Calculated properties

Within r²SCAN-D4/SMD//B3LYP-D4, the cleavage of the Si-N bond in Si(OH)$_3$-NHSiH$_3$ (a Si3N4 model cluster) by aqueous F⁻ (no further explicit waters, etchant at 1 mol/L, associative path) (remark: this method missed its lab check; with so few waters the separated reactants lie too high, so the etchant seems too reactive; ωB97M-V's Si-N barriers are far below those from measured etch rates) is found to have an effective activation Gibbs energy at 25 °C (maximum rise above the lowest preceding minimum, reactants included) of 71.0 kJ/mol and a log10(k$_{Eyring}$/s⁻¹) per bond at 25 °C with 1 mol/L etchant of 0.4.

the gas-phase dissociation WCl → W + Cl was studied in ωB97M-V//ωB97X-D3(BJ) (remark: not checked against measurements; a ground state's spin is unsure), where its ΔE$_{diss}$(0 K) equals 4.28 eV.

The mean line of the regular Si atoms inside the Si in a stack of SiO2 on Si(001) under 1.5% biaxial tension was studied in PBEsol ΔSCF on HSE06 geometries (remark: one small model of the interface), where its Si 2p BE (vs. Si VBM, calibrated to one measured line) equals 99.75 eV.

Within GGA-PBEsol, monoclinic (P21/c) HfO2 with Y on 12.5% of the cation sites, Ce on 6.25% of the cation sites and compensating vacancies on 3.12% of the O sites (stress-free, one quasi-random Hf26Y4Ce2O62 cell) (remark: not checked against measurements; the polar phase is strongly distorted) is found to have a relative energy (polar Pca2_1 phase = 0) of -8.5 meV per formula unit.

Within RPBE//rev-vdW-DF2, the reaction CH3CHCH2* → CH3CHCH* + H* on Ir(111) (remark: not checked against measurements) is found to have a surface reaction energy ΔE, each adsorbate in its own cell of -0.13 eV.

Within r²SCAN-D4//PBE0-D3(BJ), the gas-phase reaction BMe2(SiH3) → BMe2 + SiH3 (remark: not checked against measurements) is found to have a BDE at 298 K of 323.1 kJ/mol.

the scission of the Si-N bond of SiH(OH)$_2$-NHSiH$_3$ (a Si3N4 model cluster) by HF$_2$⁻ in aqueous solution (associative attack at 1 molar etchant, with 3 more water molecules included explicitly) was studied in DLPNO-CCSD(T)/CBS//B3LYP-D4 plus ωB97M-V/SMD solvation (remark: this method missed its lab check; in ωB97M-V/SMD it lies below a neighboring minimum, so is no barrier from that side), where its relative Gibbs energy of TS3 (Si-N scission, 25 °C, separated reactants = 0) equals -16.3 kJ/mol.

Within harmonic transition-state theory on rev-vdW-DF2, the dissociation of adsorbed Al(CH$_3$CH(CH$_2$)CH$_3$)(CH$_3$) into adsorbed Al(CH$_3$CH(CH$_2$)CH$_3$) and CH$_3$ on Al-terminated Al$_3$Ti(110) (remark: this method missed its lab check on barriers; no saddle, as the path falls straight to the products) is found to have a decadic logarithm of the forward rate coefficient in s⁻¹ at 200 °C of 11.5, a decadic logarithm of the forward rate coefficient in s⁻¹ at 300 °C of 11.6, a decadic logarithm of the forward rate coefficient in s⁻¹ at 400 °C of 11.7 and a log10 of the backward rate constant in site⁻¹ s⁻¹ at 300 °C and unit coverages of 11.2.

RuCp2 adsorbed on β-Si3N4(0001) with 6.0 F and 6.0 NH per nm² (coverage 0.67 per nm², intact) was studied in RPA@PBEsol//r²SCAN+rVV10 (remark: not checked against measurements), where its electronic adsorption energy ΔE$_{ads}$, exothermic negative equals -0.35 eV.

the dissociation of adsorbed BO into adsorbed B and O on Si-terminated TaSi$_2$(10$\bar{1}$2) was studied in rev-vdW-DF2, where its length of the breaking B-O bond in the transition state equals 2.12 Å, its imaginary frequency of the transition state (magnitude, rigid slab) equals 203 cm⁻¹, its transition-state net Bader charge of the adsorbate equals -2.78 e and its E$_{ZPE}$(TS) − E$_{ZPE}$(IS) equals -0.03 eV.

Within RPBE-D3//r²SCAN+rVV10, RuO$_4$ adsorbed on the amorphous InGaZnO$_4$ surface carrying 6.9 OH per square nanometre (molecular adsorption, coverage 0.86 nm⁻²) (remark: not checked against measurements; one small patch, and a learned potential made the glass; the surface is metastable, as it has a lower form) is found to have an electronic adsorption energy ΔE$_{ads}$, exothermic negative of -0.67 eV.

Within r²SCAN-D4/SMD//B3LYP-D4, In–N bond cleavage in In(OH)$_2$(H$_2$O)-NH$_2$ (a cluster model of InN) by HBr in aqueous solution (3 extra explicit H2O, [preassociated etchant] = 1 M, via initial coordination of the entering group to the metal) (remark: this method missed its lab check; the metal has fewer neighbors than in many solids, so may react far more easily than its film; the metal may hold too few waters; ωB97M-V's barriers on metals are below measured ones) is found to have an effective activation Gibbs energy at 25 °C (maximum rise above the lowest preceding minimum, reactants included) of 38.8 kJ/mol and a lg(k/s⁻¹) per bond from Eyring theory at 25 °C and c(preassociated etchant) = 1 mol/L of 6.0.

one W atom on freestanding single-layer h-BN with an isolated N monovacancy was studied in RPBE on r²SCAN+rVV10 geometries (remark: the same calculation in r2SCAN+rVV10 missed its lab check), where its E$_{sheet}$ + E$_{free}$ atom − E$_{sheet}$+atom at the most stable site equals 4.11 eV, its energy at the top of the pass-through barrier, relative to the atom far from the sheet equals -1.38 eV, its most favorable site energy, adatom on the perfect sheet as reference equals -4.23 eV and its E$_{TS}$ for penetration vs. adatom on the pristine sheet equals -1.49 eV.

the gas-phase dissociative electron attachment e⁻ + PH2I → PHI + H⁻ was studied in ωB97M-V//ωB97X-D3(BJ) (remark: not checked against measurements), where its reaction threshold energy from thermochemistry at 0 K equals 2.52 eV.

An In atom (bonded to 4 O; to 5 O without the defect; 2.46 Å from the defect) at an O vacancy holding two H (charge +2; as one H on metal and a hydroxyl; the missing O was bonded to 2 In and 2 Zn; nearest metals Zn at 1.8 Å, Zn at 2.3 Å, In at 2.5 Å, In at 2.6 Å and Zn at 2.8 Å) in amorphous In-Zn oxide (In:Zn = 1:3) was studied in r2SCAN meta-GGA (remark: such values missed their lab check, which had only other elements; a learned potential made the glass), where its ¹¹⁵In quadrupolar coupling constant C_Q equals -151 MHz and its asymmetry η$_Q$ of the quadrupole coupling tensor equals 0.21.

the aqueous SiH(SiH$_3$)(OH)-SiH$_3$ + H$_3$O⁺ reaction (acid hydrolysis of the Si–Si bond in a cluster model of silicon) (associative attack at 1 molar etchant, with 3 more water molecules included explicitly) was studied in LC-ωPBE-D3(BJ)/SMD//B3LYP-D4 (remark: this method missed its lab check; probably too high, as the hydronium must stay beside the bond), where its Gibbs free energy of the reactant complex relative to the separated reactants at 25 °C equals 27.9 kJ/mol, its ΔG$_{TS1}$ referenced to the separate reactants (Si–O bond making and H transfer, T = 25 °C) equals 59.0 kJ/mol, its G(TS2) − G(separated reactants) for Si–Si breaking with 2 H transfers at 25 °C equals 167.8 kJ/mol and its Gibbs free energy change from the separated reactants to the product complex at 25 °C equals -47.3 kJ/mol.